First-principles data

Compound; Space group; System; Method; Result
Br6CdRb4; R-3c; -; DFT-HSE06; calculated energy gap 4.50 eV
GeHgTe4Tl2; I-42m; -; r2SCAN+rVV10; total (electronic + ionic) dielectric constant 30.0
ordered Ba0.5Sr0.5O; Fd-3m; -; DFT-HSE06; "calculated smallest valence-to-conduction band separation at the same k-point 3.87 eV; density 5.60 g/cm^3; energy above the lowest-energy combination of other phases 23 meV per atom"
AsHo; Fm-3m; -; DFT-r2SCAN; "density 8.28 g/cm^3; energy above the lowest-energy combination of other phases -298 meV per atom; Fermi-level density of states 0.08 per eV per atom"
Na4Mg5Se5Cl4; Pmn21; no spin; DFT-r2SCAN; calculated smallest valence-to-conduction band separation at the same k-point 2.92 eV
CaNNi; P42/mmc; -; phonons alone in PBEsol, at 300 K; 300 K mean free path of conduction electrons 31.9 nm
NiPd2Zr; I4/mmm; -; DFT-r2SCAN; cell volume per atom 15.2 Å³/atom
BBiO3; R3m; -; DFT-r2SCAN; total magnetic moment per atom 0.00 μ_B/atom
BaK2MgPt; P4/nmm; -; DFT-r2SCAN; calculated energy gap 0.00 eV
Ge2NiSr; Cmcm; -; DFT-r2SCAN; cell volume per atom 19.7 Å³/atom
AgAs2LiTe4; C2/m; -; DFT-HSE06; calculated smallest valence-to-conduction band separation at the same k-point 0.89 eV
K3(BH4)2Cl; P-3m1; -; r2SCAN+rVV10; formation energy -0.72 eV/atom
BrCl4Hf; P-1; -; optB86b-vdW; formation energy -1.67 eV/atom
M'-LuO4Ta; -; -; DFT-r2SCAN; calculated energy gap 4.60 eV
CuMo3Te4; P-1; compare: mixture; LDA against the same mixture; formation energy with respect to competing phases (LDA) 61 meV per atom
As2Cd2Ra; P-3m1; -; r2SCAN+rVV10; formation energy -0.74 eV/atom